Simulation summary

Pr10Sb3Te3 in P-62m
functional: r2SCAN meta-GGA
plasma energy in r2SCAN: 2.95 eV
resistivity at 300 K of a square wire 8 nm wide in r2SCAN: 30.2 μΩ cm
phonon-limited resistivity at 77 K by Ziman's formula in r2SCAN: 8.33 μΩ cm
Drude lifetime of the electrons at 300 K in r2SCAN: 13.4 fs
rise of the phonon-limited resistivity with temperature at 300 K in r2SCAN: 0.346 % per K
ratio of the highest to the lowest resistivity by direction in r2SCAN: 2.83

Y5GaS4 in I4/m
functional: r2SCAN meta-GGA
plasma energy in r2SCAN: 3.84 eV
resistivity at 300 K of a square wire 8 nm wide in r2SCAN: 38.6 μΩ cm
phonon-limited resistivity at 77 K by Ziman's formula in r2SCAN: 3.54 μΩ cm
Drude lifetime of the electrons at 300 K in r2SCAN: 12.6 fs
rise of the phonon-limited resistivity with temperature at 300 K: 0.372 % per K
ratio of the highest to the lowest resistivity by direction in r2SCAN: 1.27

PtTl2 in I4/mcm
functional: the bands' velocities (r2SCAN, with PBEsol's spin-orbit correction)
plasma energy in r2SCAN: 4.49 eV

Pr2Ni3Ge5 in Ibam
functional: r2SCAN meta-GGA
plasma energy in r2SCAN: 3.23 eV
resistivity at 300 K of a square wire 8 nm wide in r2SCAN: 40.0 μΩ cm
phonon-limited resistivity at 77 K by Ziman's formula in r2SCAN: 5.28 μΩ cm
Drude lifetime of the electrons at 300 K: 15.2 fs
rise of the phonon-limited resistivity with temperature at 300 K in r2SCAN: 0.357 % per K
ratio of the highest to the lowest resistivity by direction in r2SCAN: 2.25

Ta6GaC4 in Cmcm
functional: r2SCAN meta-GGA
plasma energy in r2SCAN: 3.20 eV
resistivity at 300 K of a square wire 8 nm wide in r2SCAN: 73.6 μΩ cm
phonon-limited resistivity at 77 K by Ziman's formula in r2SCAN: 9.94 μΩ cm
Drude lifetime of the electrons at 300 K in r2SCAN: 7.3 fs
rise of the phonon-limited resistivity with temperature at 300 K: 0.398 % per K
ratio of the highest to the lowest resistivity by direction in r2SCAN: 1.53

mitrofanovite Pt3Te4
functional: the bands' velocities (r2SCAN, with PBEsol's spin-orbit correction)
plasma energy in r2SCAN: 3.77 eV

Hf4C3N in R-3m
functional: r2SCAN meta-GGA
plasma energy in r2SCAN: 4.70 eV
resistivity at 300 K of a square wire 8 nm wide in r2SCAN: 32.5 μΩ cm
phonon-limited resistivity at 77 K by Ziman's formula in r2SCAN: 1.18 μΩ cm
Drude lifetime of the electrons at 300 K in r2SCAN: 16.5 fs
rise of the phonon-limited resistivity with temperature at 300 K in r2SCAN: 0.489 % per K
ratio of the highest to the lowest resistivity by direction: 1.91

Zr3AlO in Cmcm
functional: r2SCAN meta-GGA
plasma energy in r2SCAN: 3.61 eV
resistivity at 300 K of a square wire 8 nm wide in r2SCAN: 25.0 μΩ cm
phonon-limited resistivity at 77 K by Ziman's formula: 4.96 μΩ cm
Drude lifetime of the electrons at 300 K in r2SCAN: 9.8 fs
rise of the phonon-limited resistivity with temperature at 300 K in r2SCAN: 0.382 % per K
ratio of the highest to the lowest resistivity by direction in r2SCAN: 6.73

B2 ScCd in Pm-3m
functional: r2SCAN meta-GGA
plasma energy in r2SCAN: 4.40 eV
resistivity at 300 K of a square wire 8 nm wide in r2SCAN: 27.9 μΩ cm
phonon-limited resistivity at 77 K by Ziman's formula in r2SCAN: 3.28 μΩ cm
Drude lifetime of the electrons at 300 K in r2SCAN: 13.8 fs
rise of the phonon-limited resistivity with temperature at 300 K: 0.355 % per K
ratio of the highest to the lowest resistivity by direction in r2SCAN: 1.00

BaCu2Al3 in Cmcm
functional: r2SCAN meta-GGA
plasma energy in r2SCAN: 3.06 eV
resistivity at 300 K of a square wire 8 nm wide in r2SCAN: 39.4 μΩ cm
phonon-limited resistivity at 77 K by Ziman's formula in r2SCAN: 3.15 μΩ cm
Drude lifetime of the electrons at 300 K: 24.6 fs
rise of the phonon-limited resistivity with temperature at 300 K in r2SCAN: 0.372 % per K
ratio of the highest to the lowest resistivity by direction in r2SCAN: 3.51

SrNiIn4 in Cmcm
functional: r2SCAN meta-GGA
plasma energy in r2SCAN: 4.95 eV
resistivity at 300 K of a square wire 8 nm wide in r2SCAN: 23.5 μΩ cm
phonon-limited resistivity at 77 K by Ziman's formula in r2SCAN: 3.50 μΩ cm
Drude lifetime of the electrons at 300 K in r2SCAN: 11.9 fs
rise of the phonon-limited resistivity with temperature at 300 K in r2SCAN: 0.344 % per K
ratio of the highest to the lowest resistivity by direction in r2SCAN: 2.44

In5Bi2Te in Cm
functional: r2SCAN meta-GGA
plasma energy in r2SCAN: 5.17 eV
resistivity at 300 K of a square wire 8 nm wide in r2SCAN: 55.5 μΩ cm
phonon-limited resistivity at 77 K by Ziman's formula in r2SCAN: 12.81 μΩ cm
Drude lifetime of the electrons at 300 K in r2SCAN: 3.4 fs
rise of the phonon-limited resistivity with temperature at 300 K in r2SCAN: 0.337 % per K
ratio of the highest to the lowest resistivity by direction in r2SCAN: 1.36

Sc5Se7 in C2/m
functional: r2SCAN meta-GGA
plasma energy in r2SCAN: 1.87 eV
resistivity at 300 K of a square wire 8 nm wide in r2SCAN: 69.0 μΩ cm
phonon-limited resistivity at 77 K by Ziman's formula in r2SCAN: 12.72 μΩ cm
Drude lifetime of the electrons at 300 K in r2SCAN: 13.7 fs
rise of the phonon-limited resistivity with temperature at 300 K in r2SCAN: 0.376 % per K
ratio of the highest to the lowest resistivity by direction: 10.35

Ni2Sb3Te in Pm
functional: the bands' velocities (r2SCAN, with PBEsol's spin-orbit correction)
plasma energy in r2SCAN: 4.24 eV

Dy6IrSe5 in C2/m
functional: r2SCAN meta-GGA
plasma energy in r2SCAN: 2.13 eV
resistivity at 300 K of a square wire 8 nm wide in r2SCAN: 134.8 μΩ cm
phonon-limited resistivity at 77 K by Ziman's formula: 26.23 μΩ cm
Drude lifetime of the electrons at 300 K in r2SCAN: 8.5 fs
rise of the phonon-limited resistivity with temperature at 300 K in r2SCAN: 0.345 % per K
ratio of the highest to the lowest resistivity by direction in r2SCAN: 1.82

CaAu3In3 in Pmmn
functional: r2SCAN meta-GGA
plasma energy in r2SCAN: 4.97 eV
resistivity at 300 K of a square wire 8 nm wide in r2SCAN: 32.2 μΩ cm
phonon-limited resistivity at 77 K by Ziman's formula: 4.88 μΩ cm
Drude lifetime of the electrons at 300 K in r2SCAN: 9.1 fs
rise of the phonon-limited resistivity with temperature at 300 K in r2SCAN: 0.341 % per K
ratio of the highest to the lowest resistivity by direction in r2SCAN: 1.64

RhPt3Sb8 in P2/m
functional: r2SCAN meta-GGA
plasma energy in r2SCAN: 2.95 eV
resistivity at 300 K of a square wire 8 nm wide in r2SCAN: 40.5 μΩ cm
phonon-limited resistivity at 77 K by Ziman's formula in r2SCAN: 4.30 μΩ cm
Drude lifetime of the electrons at 300 K in r2SCAN: 22.5 fs
rise of the phonon-limited resistivity with temperature at 300 K in r2SCAN: 0.356 % per K
ratio of the highest to the lowest resistivity by direction in r2SCAN: 1.75

Sr2AgAl3 in Cm
functional: r2SCAN meta-GGA
plasma energy in r2SCAN: 3.52 eV
resistivity at 300 K of a square wire 8 nm wide in r2SCAN: 47.7 μΩ cm
phonon-limited resistivity at 77 K by Ziman's formula in r2SCAN: 8.02 μΩ cm
Drude lifetime of the electrons at 300 K: 8.08 fs
rise of the phonon-limited resistivity with temperature at 300 K in r2SCAN: 0.361 % per K
ratio of the highest to the lowest resistivity by direction in r2SCAN: 2.82

YZr3N4 in Pm-3m
functional: r2SCAN meta-GGA
plasma energy in r2SCAN: 7.42 eV
resistivity at 300 K of a square wire 8 nm wide in r2SCAN: 24.9 μΩ cm
phonon-limited resistivity at 77 K by Ziman's formula: 1.59 μΩ cm
Drude lifetime of the electrons at 300 K in r2SCAN: 5.3 fs
rise of the phonon-limited resistivity with temperature at 300 K in r2SCAN: 0.423 % per K
ratio of the highest to the lowest resistivity by direction in r2SCAN: 1.00

NaAc3Se4 in Pm-3m
functional: the bands' velocities (r2SCAN, with PBEsol's spin-orbit correction)
plasma energy in r2SCAN: 4.11 eV

A15 V3Sb in Pm-3n
functional: the bands' velocities (r2SCAN, with PBEsol's spin-orbit correction)
plasma energy in r2SCAN: 1.79 eV